With DFT-r2SCAN, we obtain for Hf$_6$CN$_3$ (Pm) (-0.75% equibiaxial strain in (100)) a distance from hafnium to the furthest atom in its first coordination sphere of 2.289 angstrom and an ε$_{zz}$ (z normal to the (100) plane) of 0.339 %.
Calculations on δ-Pd$_2$Al$_3$ with BLYP yield a mean density of states in a window of roughly ±0.2 eV centred on E$_F$ of 0.230 states/eV per atom.
With DFT-PBEsol, we obtain for LaCu2 (P6/mmm) a mean density of states in a window of roughly ±0.2 eV centred on E$_F$ of 0.606 states/eV per atom and a mean Fermi speed of 5.442 10⁵ m/s.
Calculations on ordered Hf$_{0.375}$Ti$_{0.625}$Si (Pmm2) with DFT-PBEsol yield an average volume per atom of 15.6 Å^3/atom.